First-principles data

## TlGaSSe [P3m1]
PET-OMat-S+D3(BJ) (machine-learned potential) results
volume per atom: 25.4 Å^3/atom

## AgGa2S3Cl [Cm, #8]
r2SCAN results
volumetric mass density: 3.841 g/cm^3
mean nearest-neighbour (NN) spacing: 2.275 Å
lattice parameter along the a axis: 12.48 Å
length of lattice vector b: 3.680 Å
lattice constant c: 7.231 Å
conventional unit cell angle β: 99.52 degrees

## FeV2TeS5 [Cm, #8], at the lattice parameters of FeNb2TeS5
r²SCAN+rVV10 results
remark: doubtful
density of states N(E) averaged over approximately E_F ± 0.2 eV: 0.303 states/eV per atom
spin polarization around the Fermi energy: -72.38 %
highest spin magnetic moment among all atomic sites: 2.746 Bohr magnetons

## AgSn2InTe4 [P2/m, #10], under biaxial strain of +3% in the (100) plane
rMS-RPBEl results
density of states N(E) averaged over approximately E_F ± 0.2 eV: 0.380 states/eV per atom

## C6H12N2PdS4 [P-1, #2], under biaxial strain of -3% in the (100) plane
r²SCAN+rVV10 results
harmonic mean of the directional hole effective masses: 2.488 mₑ
elastic strain energy: 1.317 meV/atom
direction-averaged in-plane stress σ_ip (positive for tension): -0.498 GPa

## ScBiH2ClI3 [P3m1, #156]
MACE-MPA-0+D3(BJ) (machine-learned potential) results
E_f: -0.92 eV per atom

## RuCo4Ni [Amm2, #38]
PBEsol results
net magnetic moment μ: 1.02 μB/atom

## MnFeIr2Co2In2 [P-4m2, #115], P-4m2 chemical order, 100% hetero-pairs
r2SCAN results
density of states N(E) averaged over approximately E_F ± 0.4 eV: 0.509 states/eV per atom
spin polarization around the Fermi energy: -24.34 %
highest spin magnetic moment among all atomic sites: 3.702 Bohr magnetons

## MnFe8Pt3Pd4 [P4mm, #99], at the lattice parameters of MnFe8Co3Pd4
r2SCAN results
remark: doubtful
G_Hill: 84.25 GPa
VRH-averaged elastic modulus E: 227.4 GPa
elastic stiffness constant C11: 340.0 GPa
elastic stiffness constant C12: 163.2 GPa
elastic stiffness constant C13: 239.9 GPa
elastic stiffness constant C33: 316.2 GPa

## NiAsO2 [P1, #1], opposite spins on successive (110) layers
HSE06 results
computed bandgap energy: 1.92 eV

## PbB2ZrO6 [R-3]
HSE06 results
computed minimum direct band gap: 5.589 eV

## BaLu2O4 [Fd-3m, #227]
PBEsol results
E_f: -3.35 eV per atom

## Mg2AlSbN4 [Pmn21, #31], [001] axis strained uniaxially by -0.75%
HSE06 results
lattice parameter along the a axis: 6.491 Å
length of lattice vector b: 5.851 Å
lattice constant c: 5.237 Å
volumetric mass density: 4.231 g/cm^3
mean nearest-neighbour (NN) spacing: 1.943 Å
shortest bond length from Mg to its first coordination sphere: 2.053 Å

## InGa2TeSe2, sheet, +3% uniaxial strain in its plane, at right angles to a shortest lattice vector, other dimensions held
HSE06@PBE results
computed minimum direct band gap: 1.709 eV

## AlGa [Cmcm]
LDA results
remark: without LO-TO splitting
highest-frequency Γ mode without LO–TO splitting: 270 cm-1

## Ni3Bi [I4/mmm, #139]
PBEsol results
volume per atom: 13.4 Å^3/atom